First-principles data

monoclinic HfO2, Ti–S defect pair (Ti_Hf–S_O), charge -2, spin 1, on the O site with 3 Hf at a mean 2.08 Å, about C1 symmetry, nucleus: O with 3 Hf at 2.10 to 2.15 Å and 1 Ti at 2.22 Å, 2.22 Å from the atom with the most spin by hybrid DFT (HSE06) → isotropic ¹⁷O hyperfine constant A_iso 1.03 MHz, axial component of the ¹⁷O hyperfine tensor, (A∥ − A_iso)/2 1.17 MHz, ∫(ρ↑ − ρ↓) dV over the atom's Voronoi cell 0.044 electrons, p-orbital spin population in the atom's PAW sphere 0.007 electrons
α-Al2O3 (R-3c), Cl on O's site next to Ga on Al's site, charge 0, spin 1/2, about C1 symmetry, nucleus: O with 3 Al at 1.81 to 1.93 Å and 1 Ga at 1.90 Å, 1.9 Å from the atom with the most spin by PBEsol on HSE06 geometries (remark: this charge is never the stable one) → isotropic ¹⁷O hyperfine constant A_iso -143 MHz, axial component of the ¹⁷O hyperfine tensor, (A∥ − A_iso)/2 -18.3 MHz, nuclear quadrupole coupling constant of ¹⁷O 1.54 MHz, ∫(ρ↑ − ρ↓) dV over the atom's Voronoi cell 0.117 electrons